Simulation summary

Within hybrid DFT (HSE06), AlNdCaO4 (Cmmm, orthorhombic) is found to have a V/N of 12 A^3/atom.